| Formula | Symmetry | Case | Method | Remark | Result |
|---|---|---|---|---|---|
| monoclinic ZrO2 | - | Cl–Al complex (Cl_O–Al_Zr), charge -1, spin 1/2, on the O site with 3 Zr at a mean 2.09 Å, about C1 symmetry, nucleus: Zr with 7 O at 2.05 to 2.30 Å, 3.29 Å from the atom with the most spin | r2SCAN on HSE06 geometries | not checked against measurements | C_Q(⁹¹Zr) -21.8 MHz |
| α-quartz SiO2 | P3221 | Sn on Si's site next to Zr on Si's site, charge +1, spin 1/2, about C1 symmetry, nucleus: Zr with 6 O at 1.89 to 2.74 Å, part of the defect, 2.33 Å from the atom with the most spin | DD-PBE0 on HSE06 geometries | - | C_Q(⁹¹Zr) -71.6 MHz; N↑ − N↓ in the atom's Voronoi cell -0.012 electrons |
| ZrSiO4 | I4_1/amd | Al–Al complex (Al_Si–Al_Si), charge -1, spin 1/2, about Cs symmetry, nucleus: Zr with 8 O at 2.11 to 2.34 Å, 2.34 Å from the atom with the most spin | DD-PBE0 on HSE06 geometries | this charge is never the stable one | C_Q(⁹¹Zr) -21.6 MHz; N↑ − N↓ in the atom's Voronoi cell -0.010 electrons |
| wurtzite AlN | P63mc | Zr on Al's site next to a vacancy of N, charge 0, spin 1, about Cs symmetry, nucleus: Zr with 4 N at 2.10 to 2.86 Å, part of the defect and with the most spin | PBEsol on HSE06 geometries | not checked against measurements | C_Q(⁹¹Zr) 18.6 MHz |
| HfZrO4 | Pc | F–Al complex (F_O–Al_Hf), polar orthorhombic phase, Hf and Zr in alternate (001) planes, charge -1, spin 1/2, on the O site with 2 Hf and 1 Zr at a mean 2.11 Å, about C1 symmetry, nucleus: Zr with 7 O at 2.04 to 2.30 Å, 3.55 Å from the atom with the most spin | r2SCAN on HSE06 geometries | not checked against measurements | C_Q(⁹¹Zr) 20.5 MHz |